| Formula | Symmetry | Case | Method | Remark | Result |
|---|---|---|---|---|---|
| ZnTl2SiP4 | I-42m | - | r²SCAN | doubtful | electron effective mass m* 0.13 m_0 |
| Ca3NF3 | P21/m | - | HSE | - | density ρ 2.956 g/cm^3; mean nearest-neighbour (NN) spacing 2.335 angstrom; lattice parameter along the a axis 6.637 angstrom; lattice parameter b 3.548 angstrom; c lattice constant 9.304 angstrom; conventional unit cell angle β 101.3 ° |
| InGa2Al2P5 | Cm | - | r²SCAN | - | enthalpy of formation -0.6 eV/atom |
| MgInCu3Ag | R3m | - | HSE12s | - | V/N 16 Å^3/atom |
| NaMgAu2In2 | P-3m1 | - | OFR2 | - | DOS near EF (about ±0.2 eV) 0.283 states/eV per atom |
| BaCdIn3 | I-4m2 | +1% uniaxial strain along [100] | r²SCAN | - | calculated band gap 0.0 eV |
| AlNbO4 | F-43m | - | DFT-LDA | without LO-TO splitting | highest-frequency Γ mode without LO–TO splitting 1035 cm⁻¹ |
| InGaAsSb | Cc | - | PET-OMAD-S (machine-learned potential) | without LO-TO splitting | highest-frequency Γ mode without LO–TO splitting 242 cm⁻¹ |
| Ta4Cr | I4/m | - | HSE | - | V/N 17 Å^3/atom |
| As4Se3 | R-3m | under 1.5 GPa | HSE06+D3(BJ) | - | calculated band gap 0.0 eV |
| TaNbP2 | Pmm2 | ε_biax = +0.75% in the (010) plane | HSE12s | - | V/N 16 Å^3/atom |
| HfAgZnIn | P4mm | - | HISS | - | calculated band gap 0.0 eV |
| Zn4S2SeTe | C2/m | - | PET-OMat-S (machine-learned potential) | - | enthalpy of formation -0.4 eV/atom |
| PtSSe | P3m1 | under 6 GPa | r2SCAN+D3(BJ) | - | DOS near EF (about ±0.4 eV) 0.214 states/eV per atom |
| Cu2ZnSiSe2Te2 | Fmm2 | uniaxial strain ∥ [001]: -1% | r²SCAN | - | lowest optical-branch frequency at the BZ center (negative for an imaginary mode) 56.35 cm⁻¹ |
| double perovskite LiBa2ReO6 | - | - | vdW-DF-cx | - | V/N 13 Å^3/atom |
| D1a MoNi4 | - | - | r²SCAN | - | DOS near EF (about ±0.2 eV) 0.984 states/eV per atom |
| AuIrS2 | R-3m | - | r2SCAN0 | - | calculated band gap 2.9 eV |
| Ba2NiPdO6 | P3m1 | - | GGA-PBEsol | doubtful | harmonic mean of the directional hole effective masses 2.180 m_0 |
| LiZn2GaSe4 | I-42m | - | HISS | - | V/N 23 Å^3/atom |
| NaLiCdI4 | P2/m | - | HSE06+BSE | - | real part of the complex refractive index at 589 nm with excitonic effects 2.238 |
| Sc3RuLiAg | I4/mmm | - | HSE | - | V/N 19 Å^3/atom |
| KCaYF6 | P-6 | - | HSE | without LO-TO splitting | highest-frequency Γ mode without LO–TO splitting 418 cm⁻¹ |
| TiWVC3 | P3m1 | ε_biax = -0.5% in the (10-10) plane | GGA-PBEsol | - | DOS near EF (about ±0.2 eV) 0.460 states/eV per atom; strain energy Es 1.016 meV atom⁻¹; avg. in-plane stress (+ = tension) -3.397 GPa |